{"formula": "TmLuO2(O2)", "sg": "P21/m", "case": "(11-1) surface", "xc": "r2SCAN+rVV10", "remark": "4f levels left out", "semilocal ionisation energy [eV]": 5.96, "semilocal electron affinity [eV]": 1.60}
{"formula": "Ni4GeP", "sg": "Pnma", "case": "(111) surface, no spin", "xc": "DFT (r2SCAN)", "surface energy [J/m²]": 1.39}
{"formula": "SiP₂O₇", "sg": "P6₃/m", "xc": "hybrid DFT (HSE06)", "theoretical band gap [eV]": 8.29}
{"formula": "EuBi₆Ge₅Te₁₅ (101̄0)", "sg": "P31m", "xc": "r2SCAN+rVV10", "surface energy [J/m²]": 0.49}
{"formula": "YbIrGaGe", "sg": "Pnma", "xc": "DFT (r2SCAN)", "remark": "the magnetic order is undecided", "largest atomic moment [μB]": 0.30, "magnetisation [T]": 0.00, "size of the spin polarisation at Fermi level [%]": 0.00, "lead of parallel spins over the best other order [meV per magnetic atom]": 0.0}
{"formula": "Mg₂HgTe₃", "sg": "Cmc2₁", "xc": "hybrid DFT (HSE06)", "theoretical band gap [eV]": 2.19}
{"formula": "Sr₂NiPdB₂N₂", "sg": "P4̄m2", "xc": "DFT (PBEsol)", "magnetic moment [μB per atom]": 0.00}
{"formula": "TaNi₂Be (202̄3)", "sg": "P6₃/mmc", "case": "no spin", "xc": "DFT (PBEsol)", "surface energy [J/m²]": 2.90}
{"formula": "Tl₄Sn₃O₁₂", "sg": "P1̄", "xc": "DFT (r2SCAN)", "binding energy of a hydrogen-like donor [meV]": 5.0, "orbital radius of a hydrogen-like donor [Å]": 69.9, "static permittivity that screens a point charge": 20.6}
{"formula": "TlHoTe₂", "sg": "R3̄m", "xc": "r2SCAN+rVV10", "density [g/cm³]": 7.70, "energy above competing phases [meV/atom]": -52, "experiment": "density = 7.48 g/cm³ (α-NaFeO2 type, X-ray density)"}
{"formula": "Lu₃Au₃Sb₄", "sg": "I4̄3d", "xc": "DFT (PBEsol)", "theoretical band gap [eV]": 0.58}
{"formula": "Pb₂ThO₄", "sg": "I4/mmm", "xc": "r2SCAN+rVV10", "density [g/cm³]": 9.60, "energy above competing phases [meV/atom]": 34, "cohesive energy [eV/atom]": 5.93}